When Sn7S3SeTe3 (R3m, No. 160) is calculated with PBEsol, the ΔHf is -0.37 eV atom⁻¹.

We ran r2SCAN on AuMnZrS4 (Imma, No. 74) and found that its ΔHf is -1.05 eV atom⁻¹.

When ordered Sn0.3Ge0.4Si0.3 (Imm2, No. 44) is calculated with PBEsol, the ΔHf is 0.09 eV atom⁻¹.

We ran AM05 on Mg3Y3AgCuZn (P-6, No. 174) (remark: doubtful: it includes the strain energy of another functional's geometry) and found that its ΔHf is -0.24 eV atom⁻¹.

We ran SevenNet-0 (machine-learned potential) on Ba3HfZr2P6 (C2/m, No. 12) and found that its ΔHf is -1.09 eV atom⁻¹.

We ran MS0 on Mn2Ni4SiGe (P4/mmm, No. 123) (remark: doubtful: it includes the strain energy of another functional's geometry) and found that its ΔHf is -0.36 eV atom⁻¹.

When CaWO4 (calcium tungsten oxide) (I41/a, No. 88) is calculated with PBEsol, the ΔHf is -2.70 eV atom⁻¹. As measured, it has a formation enthalpy of -1623 kJ/mol (298 K).

When K2ZrTaO6 (Fm-3m, No. 225) is calculated with HSE06, the ΔHf is -2.56 eV atom⁻¹.

When TiS5 (Cmcm) is calculated with r2SCAN (remark: doubtful: it includes the strain energy of another functional's geometry), the ΔHf is -0.66 eV atom⁻¹.

We ran RPA@r2SCAN on Rh2Ga2Ge (P-3m1, No. 164) and found that its ΔHf is -0.49 eV atom⁻¹.

When ScNbO4 (scandium orthoniobate) (P-4m2, No. 115) is calculated with WC (remark: doubtful: it includes the strain energy of another functional's geometry), the ΔHf is -3.15 eV atom⁻¹.

When Pd2CuSn (P4/mmm, No. 123) is calculated with RPA@r2SCAN, the ΔHf is -0.44 eV atom⁻¹.